Formula, Space group, Method, Magnetic moment [μ_B/atom]
trigonal Ga4In2O9, P-3c1, r2SCAN+rVV10, 0.00
Ag2TeO3, P21/c, r2SCAN, 0.00